Calculated properties

## Al6Ru5 (Immm, No. 71)
r2SCAN results
formation energy: -0.63 eV per atom

## Tl2PbGeS4 (P21/c)
r2SCAN+rVV10 results
formation energy: -0.56 eV per atom

## BrCaGe (R-3m, No. 166)
r2SCAN+rVV10 results
formation energy: -1.40 eV per atom

## Cu3Ni2Pd6 (P-1, No. 2)
r2SCAN results
formation energy: -0.03 eV per atom

## HgPa3 (P4/mmm, No. 123)
r2SCAN results
formation energy: -0.03 eV per atom

## ClHNiO (R3m, No. 160)
r2SCAN+U+rVV10 results
formation energy: -1.11 eV per atom

## Ba3Bi4Pd4 (Immm, No. 71)
r2SCAN+rVV10 results
formation energy: -0.77 eV per atom

## Br9Nb3Tl2 (C2/m, No. 12)
r2SCAN+rVV10 results
formation energy: -1.05 eV per atom